Computed values

SCAN+rVV10 predicts that tetragonal palladium(II) fluoride (relaxed from the Pnnm structure) has a density of states N(E) averaged over approximately EF ± 0.2 eV of 0.789 states/eV per atom and a total energy with respect to the rutile-type structure of 0.00 meV per atom. HSE06 predicts that GaBN2 in R3m has a cell volume per atom of 8.5 Å³/atom. LDA gives Ta2Au2C (tantalum gold carbide) in R-3m an E_form of -0.39 eV atom⁻¹. PET-OMAD-S (machine-learned potential) gives Au2AgCu2Sn2 in C2/m a cell volume per atom of 17.7 Å³/atom. rVV10 predicts that C2Cl4N3P in Cmcm (+1.5% biaxial strain in the (010) plane) has a computed energy gap of 3.47 eV. r2SCAN+rVV10 gives the Cr-Ru compound Cr2Ru in P-3m1 (remark: doubtful) an E_form of 0.15 eV atom⁻¹. SevenNet-0 (machine-learned potential) gives RbAuF6 (rubidium gold fluoride) in R-3 a G_Hill of 5.47 GPa, a Young's modulus (Voigt–Reuss–Hill average) of 14.22 GPa, a C11 of 22.10 GPa, a C12 of 10.59 GPa, a C13 of 4.93 GPa and a C33 of 22.26 GPa. PBEsol predicts that Ti2NbNi3 in Amm2 has a cell volume per atom of 13.3 Å³/atom.